r2SCAN meta-GGA gives the W-Cr-Cu compound W$_2$CrCu$_3$ in Pma2, no. 28 a volume of 13 Å³ per atom. r2SCAN meta-GGA predicts that the (101) facet of K5Ag4TbAu4F32 in P4 (remark: may be polar) has a surface energy of 0.3 J/m². r2SCAN meta-GGA gives CuGe$_2$O$_5$ in Pmma, no. 51 a volume of 10 Å³ per atom. r2SCAN meta-GGA predicts that the Rh-Cu compound Rh$_4$Cu in R$\bar{3}$m, no. 166 has a shear modulus of 130 GPa and a Young's modulus of 333 GPa.